1. K4Pd2SO5 (Cm): r²SCAN ω_max(Γ) of the simulation cell 526.5 cm-1